DFT results

## InGaNAs in P3m1, neutral Ga-on-As antisite, 36-atom cell
PBEsol results
mean outward shift of the defect site's first shell of neighbours: 0.007 Å
largest shift of a host atom: 0.102 Å

## HfTa2O6 in P-3m1, (11-20) surface, 5.4 Å film
PBEsol results
electron affinity: 3.08 eV

## trigonal Hf3SSe5 in P3m1, #156, Br on the Se site (site 1 of 5), 1 out of 20
LDA results
remark: doubtful
net spin moment of the cell: 0.002 μB
largest spin moment on one atom: 0.001 μB

## monoclinic AsBaBr in Cc, #9, (0 1 0) face, 9.8 Å thick film
PBEsol results
remark: doubtful: the cells may differ in a second way, such as a distortion that only some of them made, so their differences needn't come from the stated change
ionization energy: 3.56 eV

## monoclinic intermetallic Co2AgCu in Cm, #8, (0 1 0) face, 6.5 Å thick film
PBEsol results
density of states within about 0.2 eV of the Fermi level: 1.019 states/eV per atom
spin polarisation near the Fermi level: -69.78 %
largest spin moment on one atom: 1.831 μB

## chalcopyrite copper aluminum disulfide
LDA results
calculated widest gap near the Fermi level: 1.644 eV
calculated gap between filled and empty levels: 1.644 eV
experiment: band gap = 3.45 eV

## rhombohedral intermetallic RuIr in R-3m, #166
PET-OMAD-S (machine-learned potential) results
volume: 13.7 Å³ per atom

## hexagonal MoSeTe in P63mc, #186, ultrathin sheet, thickness 1 layer
rSCAN results
remark: doubtful
ionization energy: 4.93 eV

## monoclinic Br2ClCsGe in Cm, #8, (0 1 0) face, 4.0 Å thick film
HSE06@PBE results
electron affinity: 2.07 eV

## triclinic aluminum indium gallium antimonide AlIn2Ga2Sb5 in P1, #1
PBEsol results
volume: 31.0 Å³ per atom

## rhombohedral C2SiTi in R3m, #160, Sb on the Si site, -1% biaxial strain in the (0001) plane (indexed on the ordered cell), 1 in 16
PBEsol results
lattice constant a: 3.138 Å
lattice constant c: 16.20 Å
mean distance from the doped site to its 4 nearest neighbours: 2.094 Å
change in volume per atom: 0.761 %

## orthorhombic Ca2GeSiSr2 in Pmn21, #31, (1 0 0) face, 9.8 Å thick film
PBEsol results
electron affinity: 2.67 eV